First-principles data

compound	symmetry	system	functional	remark	result
Al3Nb (niobium trialuminide)	I4/mmm	jump of one host Nb atom into a neighboring Nb vacancy, D0_22 structure, jump vector (-1, 0, 0) in fractional coordinates, jump length 3.83 Å	r2SCAN meta-GGA	not checked against measurements; another atom leaves its site on the way	forward hop barrier 7.53 eV
Al8Mo3	C2/m	jump of one host Mo atom into a neighboring Mo vacancy, 3.68 Å jump with fractional vector 0.09, 0, -0.34, from the 2a Mo site to the 4i Mo site, cell with β = 101°	RPBE	not checked against measurements; another atom leaves its site on the way	forward hop barrier 6.85 eV; reverse barrier height E_b(reverse) 7.15 eV
Ru (elemental ruthenium)	P6_3/mmc	jump of one solute Ti atom into a neighboring Ru vacancy, jump vector (0.33, 0.67, 0.5) in fractional coordinates, jump length 2.64 Å	DFT (PBEsol)	not checked against measurements	forward hop barrier 0.73 eV
Al	Fm-3m	jump of one solute Hf atom into a neighboring Al vacancy, 2.83 Å jump with fractional vector 0, 0.5, 0.5	r2SCAN meta-GGA	not checked against measurements	forward hop barrier 1.20 eV
Ta (elemental tantalum)	Im-3m	jump of one solute Ir atom into a neighboring Ta vacancy, jump vector (0.5, 0.5, 0.5) in fractional coordinates, jump length 2.86 Å	DFT (PBEsol)	not checked against measurements	forward hop barrier 1.50 eV
Cu (copper)	Fm-3m	jump of one solute Ni atom into a neighboring Cu vacancy, jump vector (0, 0.5, 0.5) in fractional coordinates, jump length 2.53 Å	DFT (PBEsol)	not checked against measurements	forward hop barrier 1.02 eV
Au (gold)	Fm-3m	jump of one host Au atom into a neighboring Au vacancy, jump vector (0, 0.5, 0.5) in fractional coordinates, jump length 2.92 Å	r2SCAN meta-GGA	not checked against measurements	forward hop barrier 0.52 eV
Al2Ti	Cmmm	jump of one host Ti atom into a neighboring Ti vacancy, 2.99 Å jump with fractional vector 0.5, 0.19, 0, with the a axis shorter than b	RPBE	not checked against measurements; not relaxed in its magnetic state	forward hop barrier 2.22 eV